1. Te<sub>2</sub>SeO<sub>9</sub> (space group P-3c1, no. 165), (01-14) surface plane: r2SCAN+rVV10 surface formation energy 1.3 J m⁻²
2. Li2PO3F (space group R-3), (11-20) surface: DFT (r2SCAN) surface formation energy 0.2 J m⁻²
3. Ge<sub>2</sub>V<sub>3</sub>S<sub>6</sub> (space group R-3, no. 148), (10-11) surface plane: DFT (r2SCAN) surface formation energy 0.5 J m⁻²
4. NaBa<sub>2</sub>IrO<sub>6</sub> (space group Fm-3m, no. 225), (111) surface plane: DFT (r2SCAN) surface formation energy 0.8 J m⁻²
5. CaLaCuFeO5 (space group P4mm), (101) surface: r2SCAN+U (remark: perhaps lowered by a distortion) surface formation energy 1.0 J m⁻²
6. Ta19Ir18Cu3 (space group Pmm2), (001) surface: DFT (r2SCAN) surface formation energy 1.4 J m⁻²
7. MnCoRhSi (space group F-43m, no. 216), (331) surface plane: DFT (r2SCAN) surface formation energy 2.2 J m⁻²
8. Pm<sub>3</sub>Sc<sub>3</sub>Tl<sub>2</sub>C<sub>2</sub> (space group R-3m, no. 166), (11-20) surface plane: DFT (r2SCAN) surface formation energy 1.3 J m⁻²
9. PdGaAl (space group R-3m, no. 166), (0001) surface plane: DFT (r2SCAN) surface formation energy 0.9 J m⁻²
10. VTe2 (space group P-3m1), (0001) surface: r2SCAN+rVV10 surface formation energy 0.2 J m⁻²
11. rhombohedral Sb, (0001) surface plane: r2SCAN+D4 surface formation energy 0.3 J m⁻²
12. LiCaAs (space group P-62m, no. 189), (11-20) surface plane: DFT (r2SCAN) (remark: may be polar) surface formation energy 1.0 J m⁻²